Simulation summary

HSE predicts that Sr3Ga2O6 (space group I4/mmm) has a calculated minimum direct band gap of 3.57 eV and a calculated electronic band gap Eg with SOC included of 2.85 eV. r²SCAN gives LiBa4B3N6 (space group Im-3m) a calculated minimum direct band gap of 2.98 eV. HSE predicts that CaTiO3 (space group R-3) has a calculated minimum direct band gap of 5.43 eV. As measured, CaTiO3 (orthorhombic perovskite, Pnma) has a smallest direct gap of 3.5 eV (Gamma-Gamma, approximate). HSE predicts that GaCu2BS4 (space group I-4) has a calculated minimum direct band gap of 3.08 eV and a calculated electronic band gap Eg with SOC included of 3.07 eV. HSE gives Ca3Al2N4 (space group C2/c) a calculated minimum direct band gap of 3.75 eV. HSE predicts that sodium vanadium oxide (NaV3O7) (space group Pnma) has a calculated minimum direct band gap of 2.20 eV. HSE gives bismuth scandium oxide (Bi3ScO6) (space group Ia-3) a calculated minimum direct band gap of 3.28 eV and a calculated electronic band gap Eg with SOC included of 2.95 eV. HSE predicts that ordered Ga0.5Al0.5N (space group P3m1) has a calculated minimum direct band gap of 4.21 eV and a calculated electronic band gap Eg with SOC included of 4.20 eV. HSE predicts that ordered InTe0.5Se0.5 (space group R3m) has a calculated minimum direct band gap of 0.80 eV and a calculated electronic band gap Eg with SOC included of 0.72 eV. HSE predicts that BaSrPb2O6 (space group Pmc21) has a calculated minimum direct band gap of 1.14 eV. HSE predicts that KSbTeO6 (space group P-31c) has a calculated minimum direct band gap of 4.85 eV, a calculated electronic band gap Eg with SOC included of 4.70 eV, a calculated density of 4.44 g/cm3 and an energy relative to the most stable decomposition products of -88 meV/atom. HSE predicts that ordered MgSn0.5Ge0.5P2 (space group I-4) has a calculated minimum direct band gap of 2.25 eV. HSE predicts that NaGaSi2O6 (space group C2/c) has a calculated minimum direct band gap of 6.50 eV, a calculated density of 3.86 g/cm3 and an energy relative to the most stable decomposition products of 11 meV/atom. HSE predicts that stannite Cu2HgGeTe4 (space group I-42m) has a calculated minimum direct band gap of 0.42 eV and a calculated electronic band gap Eg with SOC included of 0.13 eV. HSE gives Bi2OTe2 (space group P4/nmm) a calculated minimum direct band gap of 1.08 eV. HSE predicts that Zn2Si2AsP3 (space group C2) has a calculated minimum direct band gap of 1.88 eV.